Simulation summary

GdFeNi2 in Cm, #8 by PBEsol => average phonon-limited current spin polarization -61 %, maximum current spin polarization in any direction (electron–phonon scattering only) 64 %, magnitude of the average transport spin polarization (electron–phonon scattering only) 61 %, e-ph-limited resistivity at 300 K, minimised over current direction 58.20 μΩ cm
Re6IrB3 in P6_3mc, #186, (21-30) slab by r2SCAN => surface energy γ 3.24 J m⁻²
Ga2SiO5 in P-1, (010) surface by r2SCAN => VBM depth below vacuum 7.50 eV
ZnBeTeSe in R3m, #160 by HSE06 => calculated bandgap energy 2.47 eV
SiO2 in Ia-3d by r2SCAN => calculated bandgap energy 6.39 eV [observed: SiO2 (hexagonal, P3121): band gap 8.9 eV (direct)]
K2Hg2Sb2Te5Se in Pmn2_1, #31 by G0W0 with spin-orbit coupling => calculated bandgap energy 1.61 eV
La3GaO6 in Cmc2_1, #36 by r2SCAN => calculated density 6.12 g cm⁻³, formation energy with respect to competing phases -6 meV per atom, E_coh per atom 6.51 eV/atom
AgCu2PSe4 in I-42m, #121 by r2SCAN => ΔEf -0.19 eV/atom
CsCuO in I4/mmm, #139, temperature: 300 by Boltzmann equation in PET-MAD, on a structure that the potential relaxed and DFT didn't => directionally averaged lattice contribution to the thermal conductivity at 300 K (MLFF + BTE) 1.24 W m⁻¹ K⁻¹, lattice thermal conductivity along the most conductive direction at 300 K from the Boltzmann transport equation with a machine-learned potential 1.38 W m⁻¹ K⁻¹, lattice contribution to the thermal conductivity at 300 K, minimized over direction (Boltzmann equation, ML interatomic potential) 1.17 W m⁻¹ K⁻¹, κL anisotropy (max/min) at 300 K from the phonon BTE with an ML potential 1.18, isotropic average of κl at 300 K in the absence of isotopic disorder (MLFF-based Boltzmann transport calculation) 1.24 W m⁻¹ K⁻¹, mean relative phonon linewidth at 300 K (BTE, machine-learning potential) 4.39 %
CrBO3 in R-3c, temperature: 300 by Boltzmann equation in r²SCAN (remark: without scattering by spins) => average lattice thermal conductivity at 300 K from the Boltzmann transport equation with r2SCAN 48.98 W m⁻¹ K⁻¹, lattice thermal conductivity along the least conductive direction at 300 K (r2SCAN) 45.5 W m⁻¹ K⁻¹, highest-to-lowest directional ratio of lattice thermal conductivity κl at 300 K obtained by solving the BTE with r2SCAN force constants 1.12
Ca2Pd3O8 in C2/m, #12, treated as non-magnetic by r²SCAN+rVV10 => ΔEf -1.48 eV/atom
Ba3NiO4 in I4/mmm, #139 by r²SCAN+rVV10 => incompressibility 96 GPa
Sm3NbO7 in P2_1/c, #14 by r2SCAN => elastic shear modulus 51 GPa, Young's modulus E 133 GPa
HfGeSi in Cmcm by r²SCAN+rVV10 => elastic shear modulus 90 GPa, Young's modulus E 219 GPa
V3W in Pm-3n by r2SCAN => ΔEf 0.06 eV/atom
PaUTi in C2/m, #12 by r2SCAN => incompressibility 100 GPa